- Ti$_{2}$Rh$_{6}$B (titanium rhodium boride) (space group Fm-3m, No. 225), (111) face, 4.5-Å-thick slab: hybrid DFT (HSE06) mean density of states in a window of roughly ±0.2 eV centred on E$_{F}$ 0.739 states/eV per atom
- intermetallic PdAuBi$_{4}$ (space group P2$_{1}$/c, No. 14), (010) face, 10.2-Å-thick slab: r²SCAN+SOC (remark: doubtful: it includes the strain energy of another functional's geometry) E$_{surf}$ 0.36 J/m2
- intermetallic LaPd$_{4}$In$_{2}$ (space group I4/mmm, No. 139), (101) face, 13.1-Å-thick slab: DFT (r2SCAN) electron work function 4.40 eV
- Zr$_{2}$Pd$_{2}$InSb (zirconium palladium indium antimonide) (space group I-42d, No. 122): DFT (r2SCAN) hole effective mass (harmonic mean over directions) 0.614 m_0
- La13Zn2 (space group P-1), Au substituting for Zn, 1 in 4: BLYP (remark: doubtful: it includes the strain energy of another functional's geometry) substitution energy E$_{sub}$ -0.81 eV
- Sb2SSeTe, Sn substituting for Sb (site 4 of 6) in a sheet, 1 in 18: hybrid DFT (HSE06) theoretical energy gap between occupied and unoccupied states 0.000 eV
- intermetallic Rh$_{4}$PtAl$_{5}$ (space group P4/mmm, No. 123): DFT-PBEsol enthalpy of formation -1.05 eV/atom
- Ti4VC2N3 (space group R3m), Pb substituting for Ti (site 1 of 4), 1 in 16: PBEsol+DMFT long-time d-shell moment in the paramagnet (maximum over sites) 0.431 μB, max. instantaneous d moment 1.845 μB
- intermetallic CrPd$_{9}$Ag$_{2}$ (space group P4/mmm, No. 123), chromium-site titanium (TiCr), substitution level 1/4: BEEF-vdW (remark: not the ground state; doubtful) M$_{tot}$ per cell 8.739 μB
- eta-Ni$_{2}$Ti$_{4}$O, oxygen-site sulfur (SO), substitution level 1/4: hybrid DFT (HSE06) mean density of states in a window of roughly ±0.4 eV centred on E$_{F}$ 0.416 states/eV per atom, spin polarisation of the electronic states near the Fermi level 21.96 %, M$_{tot}$ per cell 14.04 μB, largest on-site spin moment 0.637 μB
- Sr2Pt2In (space group C2/c), (010) surface, 11.9 Å film: vdW-DF2 electron work function 2.53 eV
- Mn2FeSn (space group F-43m), (110) surface, 4.2 Å film: DFT-PBEsol magnetic moment 2.17 μB per atom
- BaCa2Ti2H14 (space group I4/mmm), neutral H vacancy (2-fold site), 38-atom cell: hybrid DFT (HSE06) theoretical largest eigenvalue gap in the neighborhood of the Fermi level 1.516 eV, theoretical energy gap between occupied and unoccupied states 1.516 eV, M$_{tot}$ per cell 1 μB, largest on-site spin moment 0.522 μB
- tetragonal FeSi$_{2}$, silicon-site vanadium, substitution level 1/16: r²SCAN+SOC mean density of states in a window of roughly ±0.4 eV centred on E$_{F}$ 0.488 states/eV per atom
- UMoC$_{2}$ (uranium molybdenum carbide) (space group Pnma, No. 62): r²SCAN+SOC mean density of states in a window of roughly ±0.4 eV centred on E$_{F}$ 0.940 states/eV per atom
- intermetallic BaScAu (space group P4/nmm, No. 129), (100) face, 12.0-Å-thick slab: BEEF-vdW (remark: doubtful: it includes the strain energy of another functional's geometry) E$_{surf}$ 0.71 J/m2
- Sn3CuAg2 (space group R-3c): r²SCAN-L (remark: doubtful: it includes the strain energy of another functional's geometry) energy relative to the composition-weighted average of SnCu and SnAg in their P63/mmc forms 29.89 meV per atom
- Sn$_{2}$Pb$_{3}$S$_{2}$Se$_{3}$ (space group R3m, No. 160), (11-20) face, 6.3-Å-thick slab: DFT (r2SCAN) (remark: doubtful: the cells may differ in a second way, such as a distortion that only some of them made, so their differences needn't come from the stated change) E$_{vac}$ − E$_{VBM}$ 4.46 eV
- InGa4PAs4 (space group Imm2), (010) surface, 8.1 Å film: PBEsol+D3 E$_{vac}$ − E$_{VBM}$ 4.90 eV
- intermetallic Hf$_{2}$TiRu$_{4}$Al (space group Pmmm, No. 47): DFT (r2SCAN) enthalpy of formation -0.83 eV/atom
- Fe3Pt2Ni (space group C2/m): EAM (force field) Hill shear modulus 42.52 GPa, VRH Young's modulus 117.9 GPa, Poisson's ratio from the Hill-averaged bulk and shear moduli 0.386, v$_{L}$ (polycrystal) 4.023 km s⁻¹, transverse wave speed c$_{T}$ in a polycrystalline solid 1.733 km s⁻¹, θ$_{D}$ from the mean sound velocity 254.3 K
- MgCdSeTe (space group Cc): TM hole effective mass (harmonic mean over directions) 0.372 m_0
- CaRhSi (space group P4/nmm): DFT (r2SCAN) mean density of states in a window of roughly ±0.4 eV centred on E$_{F}$ 0.489 states/eV per atom
- YZrGe (yttrium zirconium germanide) (space group P4/nmm, No. 129), (100) face, 12.4-Å-thick slab: hybrid DFT (HSE06) (remark: doubtful: it includes the strain energy of another functional's geometry) E$_{surf}$ 1.60 J/m2